tetragonal Hf0.5Zr0.5O2:Si (P42/nmc, Si at 18.8% of cations), fully relaxed, single Hf13Zr13Si6O64 SQS by LDA (remark: not checked against measurements; the tetragonal cell is distorted, and is tetragonal only on average) => smallest of the three pseudocubic lattice parameters 4.939 angstrom, intermediate pseudocubic lattice parameter 4.967 angstrom, largest of the three pseudocubic cell lengths 5.143 angstrom
scandium and tantalum co-doped HfO2, monoclinic P21/c polymorph, 6.25% and 6.25% of cation sites respectively, fully relaxed, single Hf28Sc2Ta2O64 SQS by HSE06 (remark: not checked against measurements) => smallest of the three pseudocubic lattice parameters 5.115 angstrom, intermediate pseudocubic lattice parameter 5.162 angstrom, largest of the three pseudocubic cell lengths 5.292 angstrom
polar o-ZrO2 with 3.12% of the cations replaced by Ba and 1.56% of the O sites left vacant as compensation, εxx = εyy = +3% referred to the polar phase's (001) plane, this phase's own lowest-energy orientation, one SQS realization, Zr31BaO63 by r2SCAN (remark: not checked against measurements) => smallest of the three pseudocubic lattice parameters 5.004 angstrom, intermediate pseudocubic lattice parameter 5.227 angstrom, largest of the three pseudocubic cell lengths 5.467 angstrom
tetragonal (P42/nmc) ZrO2:Er with Er at a cation-site fraction of 6.25% and compensating V_O at an O-site fraction of 1.56%, εxx = εyy = +2% referred to the polar phase's (001) plane, this phase's own lowest-energy orientation, one SQS realization, Zr30Er2O63 by LDA (remark: not checked against measurements; the tetragonal cell is distorted, and is tetragonal only on average) => smallest of the three pseudocubic lattice parameters 5.038 angstrom, intermediate pseudocubic lattice parameter 5.131 angstrom, largest of the three pseudocubic cell lengths 5.324 angstrom
tetragonal (P42/nmc) HfO2:Ca with Ca at a cation-site fraction of 3.12% and compensating V_O at an O-site fraction of 1.56%, fully relaxed, single Hf31CaO63 SQS by r2SCAN (remark: not checked against measurements; the tetragonal cell has distorted in this method) => smallest of the three pseudocubic lattice parameters 5.072 angstrom, intermediate pseudocubic lattice parameter 5.087 angstrom, largest of the three pseudocubic cell lengths 5.204 angstrom
antipolar orthorhombic (Pbca) ZrO2 with uncompensated vacancies on 3.12% of the O sites, stress-free, Zr32O62 cell by LDA (remark: not checked against measurements) => smallest of the three pseudocubic lattice parameters 4.987 angstrom, intermediate pseudocubic lattice parameter 5.009 angstrom, largest of the three pseudocubic cell lengths 5.212 angstrom
P21/c ZrO2 with 12.5% La on the cation sublattice, 3.12% compensating vacancies on the O sublattice and sequential dopant filling of adjacent (010) cation planes (indexed in the polar cell), Zr28La4O62 cell at its equilibrium lattice parameters by r2SCAN (remark: not checked against measurements) => smallest of the three pseudocubic lattice parameters 5.232 angstrom, intermediate pseudocubic lattice parameter 5.249 angstrom, largest of the three pseudocubic cell lengths 5.372 angstrom
tetragonal (P42/nmc) HfO2:Ba with Ba at a cation-site fraction of 3.12% and compensating V_O at an O-site fraction of 1.56%, fully relaxed, single Hf31BaO63 SQS by PBEsol (remark: not checked against measurements; the tetragonal cell is distorted, and is tetragonal only on average) => smallest of the three pseudocubic lattice parameters 5.088 angstrom, intermediate pseudocubic lattice parameter 5.099 angstrom, largest of the three pseudocubic cell lengths 5.125 angstrom
Ce-doped antipolar orthorhombic Pbca HfO2 with 6.25% of the cation sites occupied by Ce, εxx = εyy = 0% referred to the polar phase's (111) plane, this phase's own lowest-energy orientation, one SQS realization, Hf30Ce2O64 by LDA (remark: not checked against measurements) => smallest of the three pseudocubic lattice parameters 4.993 angstrom, intermediate pseudocubic lattice parameter 5.026 angstrom, largest of the three pseudocubic cell lengths 5.193 angstrom
tetragonal HfO2:Si (P42/nmc, Si at 6.25% of cations), εxx = εyy = +1% referred to the polar phase's (111) plane, this phase's own lowest-energy orientation, one SQS realization, Hf30Si2O64 by r2SCAN+rVV10 (remark: not checked against measurements; the tetragonal cell is distorted, and is tetragonal only on average) => smallest of the three pseudocubic lattice parameters 5.006 angstrom, intermediate pseudocubic lattice parameter 5.091 angstrom, largest of the three pseudocubic cell lengths 5.186 angstrom
tetragonal (P42/nmc) ZrO2 with Ge on 6.25% of the cation sites and uncompensated vacancies on 3.12% of the O sites, stress-free, one quasi-random Zr30Ge2O62 cell by HSE06 (remark: not checked against measurements; the tetragonal cell is distorted, and is tetragonal only on average) => smallest of the three pseudocubic lattice parameters 5.081 angstrom, intermediate pseudocubic lattice parameter 5.085 angstrom, largest of the three pseudocubic cell lengths 5.206 angstrom
Si-substituted ZrO2 (monoclinic, P21/c) with a Si cation fraction of 3.12%, fully relaxed, single Zr31SiO64 SQS by r2SCAN+rVV10 (remark: not checked against measurements) => smallest of the three pseudocubic lattice parameters 5.129 angstrom, intermediate pseudocubic lattice parameter 5.184 angstrom, largest of the three pseudocubic cell lengths 5.338 angstrom
tetragonal (P42/nmc) HfO2 with Sc on 6.25% of the cation sites and compensating vacancies on 1.56% of the O sites, clamped to the polar phase's (001) plane at 0% biaxial strain, in its own lowest orientation, one quasi-random Hf30Sc2O63 cell by r2SCAN+rVV10 (remark: not checked against measurements; the tetragonal cell is distorted, and is tetragonal only on average) => smallest of the three pseudocubic lattice parameters 5.019 angstrom, intermediate pseudocubic lattice parameter 5.072 angstrom, largest of the three pseudocubic cell lengths 5.224 angstrom
tetragonal ZrO2:Ge (P42/nmc, Ge at 6.25% of cations), εxx = εyy = -3% referred to the polar phase's (001) plane, this phase's own lowest-energy orientation, one SQS realization, Zr30Ge2O64 by r2SCAN+rVV10 (remark: not checked against measurements) => smallest of the three pseudocubic lattice parameters 4.891 angstrom, intermediate pseudocubic lattice parameter 5.137 angstrom, largest of the three pseudocubic cell lengths 5.269 angstrom
non-polar orthorhombic HfO2 (space group Pbcn) doped with 18.8 cat.% Ti, fully relaxed, single Hf26Ti6O64 SQS by r2SCAN (remark: not checked against measurements) => smallest of the three pseudocubic lattice parameters 4.844 angstrom, intermediate pseudocubic lattice parameter 5.157 angstrom, largest of the three pseudocubic cell lengths 5.698 angstrom
Ti-doped antipolar orthorhombic Pbca Hf0.5Zr0.5O2 with 6.25% of the cation sites occupied by Ti, εxx = εyy = +2% referred to the polar phase's (001) plane, this phase's own lowest-energy orientation, one SQS realization, Hf15Zr15Ti2O64 by LDA (remark: not checked against measurements) => smallest of the three pseudocubic lattice parameters 4.867 angstrom, intermediate pseudocubic lattice parameter 5.076 angstrom, largest of the three pseudocubic cell lengths 5.289 angstrom
antipolar orthorhombic (Pbca) Hf0.5Zr0.5O2 with Si on 6.25% of the cation sites, clamped to the polar phase's (001) plane at +2% biaxial strain, in its own lowest orientation, one quasi-random Hf15Zr15Si2O64 cell by r2SCAN+rVV10 (remark: not checked against measurements) => smallest of the three pseudocubic lattice parameters 4.916 angstrom, intermediate pseudocubic lattice parameter 5.123 angstrom, largest of the three pseudocubic cell lengths 5.400 angstrom
tetragonal (P42/nmc) Hf0.5Zr0.5O2:Al with Al at a cation-site fraction of 18.8% and compensating V_O at an O-site fraction of 4.69%, fully relaxed, single Hf13Zr13Al6O61 SQS by LDA (remark: not checked against measurements; the tetragonal cell is distorted, and is tetragonal only on average) => smallest of the three pseudocubic lattice parameters 4.962 angstrom, intermediate pseudocubic lattice parameter 4.986 angstrom, largest of the three pseudocubic cell lengths 5.085 angstrom
tetragonal (P42/nmc) ZrO2:Gd with Gd at a cation-site fraction of 12.5% and compensating V_O at an O-site fraction of 3.12%, εxx = εyy = +2% referred to the polar phase's (111) plane, this phase's own lowest-energy orientation, one SQS realization, Zr28Gd4O62 by r2SCAN (remark: not checked against measurements; the tetragonal cell is distorted, and is tetragonal only on average) => smallest of the three pseudocubic lattice parameters 5.191 angstrom, intermediate pseudocubic lattice parameter 5.200 angstrom, largest of the three pseudocubic cell lengths 5.249 angstrom
Ce-doped polar orthorhombic Hf0.5Zr0.5O2 (Pca2₁) with Ce on 6.25% of cation sites, εxx = εyy = +2% referred to the polar phase's (111) plane, this phase's own lowest-energy orientation, one SQS realization, Hf15Zr15Ce2O64 by PBEsol (remark: not checked against measurements) => smallest of the three pseudocubic lattice parameters 5.107 angstrom, intermediate pseudocubic lattice parameter 5.118 angstrom, largest of the three pseudocubic cell lengths 5.304 angstrom
aluminum-doped monoclinic HfO2, S.G. P21/c, 6.25% cation-site doping, O-site vacancies 1.56% compensating and 1.56% uncompensated, fully relaxed, single Hf30Al2O62 SQS by r2SCAN (remark: not checked against measurements) => smallest of the three pseudocubic lattice parameters 5.110 angstrom, intermediate pseudocubic lattice parameter 5.136 angstrom, largest of the three pseudocubic cell lengths 5.292 angstrom
tetragonal (P42/nmc) HfO2:La with La at a cation-site fraction of 6.25% and compensating V_O at an O-site fraction of 1.56%, εxx = εyy = +2% referred to the polar phase's (111) plane, this phase's own lowest-energy orientation, one SQS realization, Hf30La2O63 by r2SCAN (remark: not checked against measurements; the tetragonal cell is distorted, and is tetragonal only on average) => smallest of the three pseudocubic lattice parameters 5.135 angstrom, intermediate pseudocubic lattice parameter 5.150 angstrom, largest of the three pseudocubic cell lengths 5.240 angstrom
antipolar orthorhombic (Pbca) ZrO2 with In on 6.25% of the cation sites and compensating vacancies on 1.56% of the O sites, stress-free, one quasi-random Zr30In2O63 cell by r2SCAN (remark: not checked against measurements) => smallest of the three pseudocubic lattice parameters 5.053 angstrom, intermediate pseudocubic lattice parameter 5.117 angstrom, largest of the three pseudocubic cell lengths 5.269 angstrom
scandium and tantalum co-doped ZrO2, monoclinic P21/c polymorph, 6.25% and 6.25% of cation sites respectively, fully relaxed, single Zr28Sc2Ta2O64 SQS by r2SCAN+rVV10 (remark: not checked against measurements) => smallest of the three pseudocubic lattice parameters 5.112 angstrom, intermediate pseudocubic lattice parameter 5.215 angstrom, largest of the three pseudocubic cell lengths 5.276 angstrom